{"formula": "CaMg₆Pd", "sg": "P4/mmm", "xc": "DFT-PBEsol", "atomic volume [Å³/atom]": 25.0}
{"formula": "CdPb₆Se₇", "sg": "I4/mmm", "xc": "GFN1-xTB (tight binding)", "remark": "without LO-TO splitting", "ω_max(Γ) [cm⁻¹]": 175}
{"formula": "HfPd₂Se₆", "sg": "C2/m", "case": "under biaxial strain of +2% in the (010) plane, other dimensions fixed", "xc": "hybrid DFT (HSE06)", "calculated smallest valence-to-conduction band gap at the same k-point [eV]": 1.109}
{"formula": "Cu₅Mo", "sg": "Cmmm", "case": "in the unit cell of MoNi₅", "xc": "DFT-PBEsol", "average DOS within approximately ±0.2 eV of the Fermi level [states/eV per atom]": 0.930}
{"formula": "AuCu₄In", "sg": "Cmmm", "xc": "DFT (r2SCAN)", "formation enthalpy [eV atom⁻¹]": -0.03}
{"formula": "LiNbPtZn", "sg": "F-43m", "xc": "hybrid DFT (HSE06)", "atomic volume [Å³/atom]": 14.5}
{"formula": "As₂U", "sg": "Pnma", "xc": "DFT (r2SCAN)", "magnetization M [μ_B/atom]": 0.68}
{"formula": "W2CrSe4Te2", "sg": "P3m1", "case": "+0.75% biaxial strain in the (0001) plane", "xc": "r2SCAN+rVV10", "energy relative to the unstrained structure [meV atom⁻¹]": 1.516, "⟨σ_∥⟩ (tension positive) [GPa]": 1.482}
{"formula": "Fe5CoNi", "sg": "R3m", "case": "+4.5% biaxial strain in the (10-10) plane", "xc": "PBEsol+DMFT", "largest instantaneous d-shell moment m_inst [μB]": 2.252, "quasiparticle mass renormalization": 2.865}
{"formula": "P₄Ti", "sg": "Cmmm", "xc": "HSE06+D3(BJ)", "average DOS within approximately ±0.4 eV of the Fermi level [states/eV per atom]": 0.309, "shear modulus (VRH average) [GPa]": 88.05, "Young's modulus (Voigt–Reuss–Hill average) [GPa]": 214.7, "maximum phonon frequency at Γ (simulation cell) [cm⁻¹]": 472.0, "Voigt-Reuss-Hill Poisson ratio ν_VRH": 0.220}
{"formula": "CuHf₂Ir₃Si₄", "sg": "P-4m2", "xc": "PET-OMat-S (machine-learned potential)", "atomic volume [Å³/atom]": 15.5}
{"formula": "BaNa₂Pb₂Te₄", "sg": "C2/m", "xc": "AM05", "m_h* (harmonic average over directions) [m_e]": 0.249}
{"formula": "Mo₂NiTi", "sg": "R-3m", "xc": "DFT-PBEsol", "lowest zone-center optical phonon frequency (negative if imaginary) [cm⁻¹]": -84.93}
{"formula": "CrN₆NbW₄", "sg": "P-6m2", "case": "FM", "xc": "DFT (LDA)", "average DOS within approximately ±0.4 eV of the Fermi level [states/eV per atom]": 0.566, "spin polarisation in the vicinity of the Fermi level [%]": 17.89, "largest local spin magnetic moment μ_spin [μB]": 1.530}
{"formula": "CoGaMnTi", "sg": "F-43m", "case": "under biaxial strain of -2.4% in the (001) plane, other dimensions fixed", "xc": "AM05", "average DOS within approximately ±0.2 eV of the Fermi level [states/eV per atom]": 1.018, "⟨v_F⟩ [10⁵ m/s]": 1.375, "spin polarisation in the vicinity of the Fermi level [%]": -87.12, "largest local spin magnetic moment μ_spin [μB]": 0.798}
{"formula": "AgF₅Mg₂", "sg": "Cmcm", "xc": "hybrid DFT (HSE06)", "calculated smallest valence-to-conduction band gap at the same k-point [eV]": 4.330}
{"formula": "Cl₁₀KLiSn₄", "sg": "I422", "xc": "LAK", "calculated E_g [eV]": 3.51}
{"formula": "CoCsH₆Zn", "sg": "P312", "xc": "DFT (r2SCAN)", "B_0 [GPa]": 39}
{"formula": "Co₃NiRh", "sg": "Imm2", "xc": "DFT-PBEsol", "density ρ [g/cc]": 10.13, "average nearest-neighbor distance ⟨d_NN⟩ [Å]": 2.418, "lattice parameter along the a axis [Å]": 2.532, "lattice constant b [Å]": 3.496, "c [Å]": 12.54, "average Rh-site bond length (12 nearest neighbors) [Å]": 2.539}
{"formula": "F₈SbTl", "sg": "Amm2", "xc": "GW (G0W0 from r2SCAN)", "calculated E_g [eV]": 3.51}
{"formula": "HfMoNb", "sg": "P4/nmm", "xc": "DFT (r2SCAN)", "average DOS within approximately ±0.2 eV of the Fermi level [states/eV per atom]": 1.151, "elastic tensor component C11 [GPa]": 269.0, "elastic tensor component C12 [GPa]": 108.5, "elastic tensor component C13 [GPa]": 109.9, "elastic tensor component C33 [GPa]": 230.8, "elastic tensor component C44 [GPa]": -6.64}
{"formula": "FeV₂W", "sg": "Fm-3m", "xc": "BLYP", "remark": "doubtful", "⟨v_F⟩ [10⁵ m/s]": 2.330}
{"formula": "MoO₂PSr", "sg": "P4/mmm", "case": "4 GPa", "xc": "DFT (LDA)", "atomic volume [Å³/atom]": 14.7}
{"formula": "1T-Te₂Ti", "sg": "P-3m1", "case": "under uniaxial strain of -0.5% in the [11-20] direction", "xc": "r2SCAN+rVV10", "average DOS within approximately ±0.2 eV of the Fermi level [states/eV per atom]": 0.419, "⟨v_F⟩ [10⁵ m/s]": 4.109}